Simulation summary

[r2SCAN+rVV10 with HSE06 band edges] Fd-3m Ca2Nb2O7(110) on R3c BiAlO3(11-20): ΔEv (film relative to the substrate) = 1.11 eV, ΔEc (film relative to the substrate) = 0.355 eV
[r2SCAN+rVV10 with HSE06 band edges] cubic Cu₃TaSe₄(110)/antifluorite K₂Te(110) interface: ΔEv (film relative to the substrate) = -0.0632 eV, ΔEc (film relative to the substrate) = -0.450 eV
[r2SCAN+rVV10 with HSE06 band edges] tetragonal ZnSiAs₂(110)/trigonal SnSe₂(0001) interface: ΔEv (film relative to the substrate) = 0.939 eV, ΔEc (film relative to the substrate) = 1.36 eV
[r2SCAN+rVV10 with HSE06 band edges] P4/nmm Bi2OS2(001) on R-3m CaGa2As2(10-14): ΔEv (film relative to the substrate) = -1.64 eV, ΔEc (film relative to the substrate) = -1.10 eV
[r2SCAN+rVV10 with HSE06 band edges] cubic SrTiO₃(110)/orthorhombic Sc₂Se₃(001) interface: ΔEv (film relative to the substrate) = -1.88 eV, ΔEc (film relative to the substrate) = 0.204 eV
[r2SCAN+rVV10 with HSE06 band edges] Cmc21 Al4CO4(110) on R-3m GaGeTe(0001): ΔEv (film relative to the substrate) = -2.42 eV, ΔEc (film relative to the substrate) = 1.98 eV
[r2SCAN+rVV10 with HSE06 band edges] orthorhombic BaCu₂Se₂(100)/cubic BaSnO₃(100) interface: ΔEv (film relative to the substrate) = 2.97 eV, ΔEc (film relative to the substrate) = 2.07 eV
[r2SCAN+rVV10 with HSE06 band edges] cubic Ca₃BiN(110)/cubic InAs(110) interface: ΔEv (film relative to the substrate) = 0.465 eV, ΔEc (film relative to the substrate) = 0.883 eV
[r2SCAN+rVV10 with HSE06 band edges] rhombohedral RbPrSe₂(10-14)/cubic InSb(110) interface (remark: 4f levels left out): ΔEv (film relative to the substrate) = -1.20 eV, ΔEc (film relative to the substrate) = 1.22 eV
[r2SCAN+rVV10 with HSE06 band edges] P42/mnm GeO2(100) on P-3m1 BaMg2P2(10-11): ΔEv (film relative to the substrate) = -3.53 eV, ΔEc (film relative to the substrate) = -1.54 eV
[r2SCAN+rVV10 with HSE06 band edges] rhombohedral CdCN₂(01-12)/γ-Bi₂MoO₆(110) interface: ΔEv (film relative to the substrate) = 1.11 eV, ΔEc (film relative to the substrate) = 1.66 eV
[r2SCAN+rVV10 with HSE06 band edges] orthorhombic SrHfO₃(010)/cubic SrS(100) interface: ΔEv (film relative to the substrate) = -1.92 eV, ΔEc (film relative to the substrate) = 0.409 eV